| crystal | case | theory | remark | result |
|---|---|---|---|---|
| Si3N4 on Si(111) | interface 2 | TASK | one small model of the interface; the same calculation in HSE06 missed its lab check | height of the Si valence band maximum above that of amorphous Si3N4 1.19 eV; conduction band offset, E_C(a-Si3N4) − E_C(Si) 2.32 eV |
| ZrO2/SiO2 bilayer on Si(001) | interface 4, the lower (001) face of Si against SiO2 | HSE06 | one small model of the interface; this method missed its lab check | height of the Si valence band maximum above that of amorphous SiO2 3.77 eV; conduction band offset, E_C(a-SiO2) − E_C(Si) 2.58 eV |
| stack of SiO2 on Si(001) (model 3) | interface 2 | HSE06 | one small model of the interface; this method missed its lab check | height of the Si valence band maximum above that of amorphous SiO2 4.15 eV; conduction band offset, E_C(a-SiO2) − E_C(Si) 2.20 eV |
| a stack of monoclinic HfO2(001) on amorphous SiO2 | interface 1 | TASK | one small model of the interface; the same calculation in HSE06 missed its lab check | valence band offset (VBM of monoclinic HfO2 less that of amorphous SiO2) 0.47 eV; conduction band offset (CBM of amorphous SiO2 less that of monoclinic HfO2) 2.52 eV |